- gas-phase HF activation by Pt(CH3)2 through oxidative addition to yield PtH(CH3)2F: ωB97X-D3(BJ) Hirshfeld atomic charge on platinum in reactant 1 0.17 e, reacting F-H bond distance in reactant 2 0.93 Å, F–H Mayer bond order in the second reactant (reacting bond) 0.97, Hirshfeld charge of the fluorine atom in the second reactant -0.22 e